Computed values

According to WC, Al5GaP3As3 (P3m1) has a formation energy per atom of -0.49 eV/atom.
At the r2SCAN+rVV10 level, tin-site indium (In_Sn) in a sheet of SnSb2Te4 (site fraction 1/4) shows a maximum spin magnetic moment on a single atom of 0.149 μ_B.